DFT results

Task: estimate the MS-PBEl result for BaSiCl₄F₂ (I4/mmm) (remark: doubtful: the cell and its end members may not have kept one structure).
Answer: energy of mixing from BaSiF6 and BaSiCl6 in the Fm-3m structure -13.22 meV/atom

Q: What does r2SCAN give for BaSiClF5 (I4mm) (remark: doubtful: the cell and its end members may not have kept one structure)?
A: The energy of mixing from BaSiF6 and BaSiCl6 in the Fm-3m structure is -16.72 meV/atom.